Computed values

When Va_Sn^0 in Zr4NiSn in P4/mcc (24 atoms per supercell, pure elements as reference) is calculated with LDA (remark: doubtful: it includes the strain energy of another functional's geometry), the energy of formation is 2.58 eV.
When Ta2WMoP4 in P-6m2 is calculated with r2SCAN, the ΔH_f is -0.77 eV per atom.
We ran LDA on Ta substituting for Ti in TiNi4Cu3 in Fmmm (1 in 4) and found that its electronic density of states near the Fermi level (within about 0.4 eV) is 0.609 states/eV per atom.
We ran r2SCAN on Ga2S5 in I4/m (remark: doubtful) and found that its m_e* is 0.67 m_e.
When Pb2Ta15O32 in R-3 is calculated with HSE06, the ΔH_f is -2.65 eV per atom.
When Al substituting for Mg (13-fold site) in Mg5Pd2Cu in Pbam (1 in 20) is calculated with r2SCAN+rVV10, the electronic density of states near the Fermi level (within about 0.4 eV) is 0.317 states/eV per atom.
When Ti_i^0 in ScZrTi2P2 in I4mm (30 atoms per supercell, pure elements as reference) is calculated with r2SCAN, the energy of formation is 5.59 eV.
We ran HSE06 on Ba2AgO4 (001) in I4/mmm (t_film = 12.9 Å) and found that its workfunction is 3.67 eV.
When PdPS in P2_13 is calculated with PET-OMat-S (machine-learned potential), the G_H is 38.90 GPa, the Young's modulus E in the Hill approximation is 103.5 GPa, the elastic constant C11 is 154.8 GPa, the elastic constant C12 is 75.29 GPa, the elastic constant C44 is 38.33 GPa and the Poisson's ratio from the Hill-averaged bulk and shear moduli is 0.331.
We ran PBEsol on N substituting for Se in AgIn5S4Se4 in P-42m (1 in 8) (remark: doubtful: the cell isn't fully relaxed) and found that its energy of substitution is 2.96 eV.
We ran BEEF-vdW on HfAs in Cmcm and found that its cell volume per atom is 19.6 Å³ per atom.
When Ag_Mg (site 3 of 3) in Mg5ZnO6 in R3 (on 1 of 20 sublattice sites) is calculated with DSH (remark: doubtful), the theoretical width of the largest electronic gap close to E_F is 3.887 eV.
We ran WC on a free-standing 2D crystal of NbPtS2Te2 and found that its theoretical band gap E_g is 0.00 eV.
We ran HSE06 on BaZnCl4 (001) in Pbcn (t_film = 10.2 Å) and found that its ⟨d_NN⟩ is 2.418 angstrom, its slab thickness between the outermost nuclei is 10.11 angstrom and its shortest interatomic distance is 2.257 angstrom.
When Ba2Si (001) in Pnma (t_film = 14.9 Å) is calculated with HSE06, the theoretical band gap E_g is 0.33 eV.
We ran optPBE-vdW on V2Mo3 in R-3m and found that its electronic density of states near the Fermi level (within about 0.4 eV) is 0.670 states/eV per atom.
We ran PBEsol on Nb3Ru (010) in Cmcm (t_film = 9.0 Å) and found that its theoretical band gap E_g is 0.00 eV.
When Al3B3N3SbP2 in P31m is calculated with RPA@r2SCAN, the ΔH_f is -0.69 eV per atom.
When a thin (11-20)-oriented layer of Ca2Mg2Cu (~8 Å thick, indexed on the ordered crystal's axes, outermost Ca replaced by Sr) is calculated with HSE06, the workfunction is 3.07 eV.
When O_B in CaPt3B in P4mm (on 1 of 8 sublattice sites) is calculated with PBEsol, the electronic density of states near the Fermi level (within about 0.4 eV) is 0.375 states/eV per atom.
We ran rev-vdW-DF2 on Va_Nb^0 (site 3 of 4) in Nb4MoS10 in R3m (45 atoms per supercell, pure elements as reference) (remark: doubtful: it includes the strain energy of another functional's geometry) and found that its energy of formation is 5.56 eV.
We ran PBEsol on Ba2PdGe (11-20) in R3m (t_film = 6.7 Å) and found that its γ_surf is 0.61 J/m^2.
We ran r2SCAN+SOC on InAl2B2As5 in Cm and found that its direction-averaged hole mass m_h (harmonic mean) is 0.229 m_e.
When NaRhS2 in P-3m1 is calculated with HSE06, the compression modulus is 76 GPa.